DFT results

1. TaNbCo2Si2 in P-4m2, no. 115: WC V/N 14.5 A^3/atom